First-principles data

We ran r2SCAN on monoclinic BaSnNbN3 (Cc) and found that its density is 4.83 g/cm³, its energy above competing phases is 120 meV/atom and its cohesive energy is 5.12 eV/atom.
When TlAgCd2Te3 (P63/mmc) is calculated with r2SCAN+rVV10, the density is 6.73 g/cm³, the energy above competing phases is 75 meV/atom, the cohesive energy is 2.57 eV/atom and the states at Fermi level is 0.02 per eV per atom.
We ran r2SCAN+rVV10 on monoclinic Hg3Cd2Te5 (C2) and found that its density is 7.01 g/cm³, its energy above competing phases is 5 meV/atom and its cohesive energy is 2.04 eV/atom.
We ran r2SCAN on hexagonal Ge2MoN4 (P63/mmc) and found that its density is 6.15 g/cm³ and its cohesive energy is 5.00 eV/atom.
When orthorhombic NbGe5 (Pmma) is calculated with r2SCAN, the density is 6.56 g/cm³, the energy above competing phases is 338 meV/atom, the cohesive energy is 4.13 eV/atom and the states at Fermi level is 0.45 per eV per atom.
We ran r2SCAN on YMo4N5 (Pbcm) and found that its density is 7.43 g/cm³, its energy above competing phases is 19 meV/atom, its cohesive energy is 5.89 eV/atom and its states at Fermi level is 0.25 per eV per atom.
When monoclinic Ag4ZnS3 (P21) is calculated with r2SCAN+rVV10, the density is 6.59 g/cm³, the energy above competing phases is 45 meV/atom and the cohesive energy is 3.23 eV/atom.
We ran r2SCAN on tetragonal HfMnSiH (P4/nmm) and found that its density is 9.23 g/cm³, its energy above competing phases is -2 meV/atom, its cohesive energy is 4.71 eV/atom and its states at Fermi level is 0.27 per eV per atom.
Experimentally, Ca5As3 (P63/mcm) has a density of 3.42 g/cm³ (Mn5Si3 type, X-ray density). When hexagonal Ca5As3 (P63/mcm) is calculated with r2SCAN+rVV10, the density is 3.40 g/cm³, the energy above competing phases is -29 meV/atom, the cohesive energy is 3.86 eV/atom and the states at Fermi level is 0.06 per eV per atom.
When Li13Mn17O40 (P-1) is calculated with r2SCAN+U, the density is 4.11 g/cm³ and the energy above competing phases is 13 meV/atom.
Experimentally, As2Te3 (monoclinic, C2/m) has a density of 6 g/cm³ (single crystal, 293 K). When cubic As2Te3 (Ia-3) is calculated with r2SCAN+D4, the density is 5.68 g/cm³ and the energy above competing phases is 94 meV/atom.
We ran PBEsol on cubic BaOsO3 and found that its density is 9.85 g/cm³, its energy above competing phases is 121 meV/atom and its states at Fermi level is 0.66 per eV per atom.
In the lab, Fe4N (roaldite, γ', Pm-3m) shows a density of 7.21 g/cm³. We ran PBEsol on trigonal Fe4N (P312) and found that its density is 8.00 g/cm³, its energy above competing phases is 40 meV/atom and its states at Fermi level is 0.97 per eV per atom.
We ran r2SCAN on trigonal ScInN (P3m1) and found that its density is 6.18 g/cm³, its energy above competing phases is 373 meV/atom, its cohesive energy is 4.82 eV/atom and its states at Fermi level is 0.42 per eV per atom.
When Nb3Fe8Zn (R3m) is calculated with r2SCAN, the density is 8.18 g/cm³, the energy above competing phases is 27 meV/atom, the cohesive energy is 4.86 eV/atom and the states at Fermi level is 0.56 per eV per atom.
We ran r2SCAN+U on InAl2TiO6 (P63/m) and found that its density is 4.36 g/cm³ and its energy above competing phases is 50 meV/atom.
We ran r2SCAN on triclinic AlMo2N5 (P-1) and found that its density is 4.25 g/cm³, its energy above competing phases is 86 meV/atom and its cohesive energy is 5.50 eV/atom.
When monoclinic Bi2NbO5 (P21/c) is calculated with r2SCAN+rVV10, the density is 8.35 g/cm³, the energy above competing phases is 45 meV/atom and the cohesive energy is 5.27 eV/atom.
We ran r2SCAN+rVV10 on monoclinic KCu2Cl4F (P21/c) and found that its density is 3.18 g/cm³, its energy above competing phases is 30 meV/atom and its cohesive energy is 3.29 eV/atom.
When tetragonal Ba6AuScHf2Ge2O18 (I4/mmm) is calculated with r2SCAN, the density is 7.71 g/cm³, the energy above competing phases is 55 meV/atom and the cohesive energy is 5.83 eV/atom.
When Sc2Pd5Bi3 (C2/m) is calculated with r2SCAN+rVV10, the density is 10.46 g/cm³, the energy above competing phases is 72 meV/atom, the cohesive energy is 4.46 eV/atom and the states at Fermi level is 0.32 per eV per atom.
When monoclinic Bi2Pa2NpHfO12 (C2/m) is calculated with HSE06, the density is 10.52 g/cm³ and the energy above competing phases is 31 meV/atom.
When TaMoO4 (P-1) is calculated with r2SCAN, the density is 8.21 g/cm³ and the cohesive energy is 6.73 eV/atom.
We ran r2SCAN+U+rVV10 on monoclinic NaFeO(SeO3) (P21/c) and found that its density is 4.25 g/cm³.
When orthorhombic ScGaHfO5 (Pnnm) is calculated with r2SCAN, the density is 5.29 g/cm³, the energy above competing phases is 95 meV/atom and the cohesive energy is 6.62 eV/atom.
When orthorhombic Ti3AuSb5 (Pmmn) is calculated with r2SCAN+rVV10, the density is 8.31 g/cm³, the energy above competing phases is 71 meV/atom, the cohesive energy is 4.00 eV/atom and the states at Fermi level is 0.61 per eV per atom.
When monoclinic Co3NiIn6 (Cm) is calculated with r2SCAN, the density is 8.52 g/cm³, the energy above competing phases is 81 meV/atom, the cohesive energy is 3.31 eV/atom and the states at Fermi level is 0.37 per eV per atom.
We ran r2SCAN on MnTaN (P4/nmm) and found that its density is 11.94 g/cm³, its energy above competing phases is 130 meV/atom, its cohesive energy is 6.10 eV/atom and its states at Fermi level is 0.47 per eV per atom.
We ran r2SCAN on tetragonal LiBe4H5(BH4)4 (I4) and found that its density is 0.57 g/cm³, its energy above competing phases is 30 meV/atom and its cohesive energy is 3.16 eV/atom.
When PdIn2GeTe5 (P21/m) is calculated with r2SCAN+rVV10, the density is 6.41 g/cm³, the energy above competing phases is 31 meV/atom, the cohesive energy is 3.25 eV/atom and the states at Fermi level is 0.21 per eV per atom.
We ran SCAN on CaTcO3 (Pnma) and found that its density is 5.36 g/cm³.
We ran r2SCAN on monoclinic SrCa2BiN3 (P21/m) and found that its density is 4.61 g/cm³, its energy above competing phases is 47 meV/atom, its cohesive energy is 4.05 eV/atom and its states at Fermi level is 0.09 per eV per atom.